- ordered W<sub>0.5</sub>Mo<sub>0.5</sub>SSe, 2D sheet: HSE calculated largest spacing between adjacent energy levels near the Fermi level 2.136 eV, calculated energy gap between occupied and unoccupied states 2.136 eV
- ordered AlP<sub>0.75</sub>As<sub>0.25</sub> (R3m, no. 160): LAK calculated largest spacing between adjacent energy levels near the Fermi level 1.990 eV, calculated energy gap between occupied and unoccupied states 1.990 eV